Calculated properties

When Sc4HfTaCo6 (I4/mmm) is calculated with HSE, the calculated band gap is 0.0 eV.
When Al5AsGaP5 (Pmm2) is calculated with r²SCAN, the volume is 21 Å³ per atom.
When orthorhombic BeSiN2 (Pna21) (+1.5% biaxial strain in the (001) plane) is calculated with HSE, the lattice constant a is 5.036 Å, the lattice constant b is 5.814 Å, the lattice constant c is 4.638 Å, the density is 3.185 g/cm³, the mean distance to the nearest neighbour is 1.751 Å and the shortest distance from Si to its first shell of neighbours is 1.745 Å. As measured, BeSiN2 (Pna21) has a = 2.869, c = 4.668 Å (mean value; basic cell, superstructure ignored, on the paper's own axes). As measured, unstrained BeSiN2 (Pna21) has a density of 3.24 g/cm³ (298 K, X-ray).
When Na2SiAsP (Ima2) is calculated with HSE12s, the calculated smallest direct gap is 1.779 eV.
When LiNaTe2Zn (P3m1) ((0001) biaxial strain, ε = -1.5%) is calculated with PET-OMAD-S (machine-learned potential), the energy relative to the unstrained cell is 2.566 meV/atom and the mean in-plane stress, positive in tension is -1.091 GPa.
When C9H5N (P-1) is calculated with HSE06+D3(BJ) (remark: doubtful), the mean electron effective mass is 1.95 electron masses.
When AsFeHf (P-62m) is calculated with r²SCAN (remark: not the ground state; doubtful), the volume is 15 Å³ per atom.
When MoPt2Se5Te (P3m1) is calculated with r²SCAN+SOC, the calculated band gap is 0.0 eV.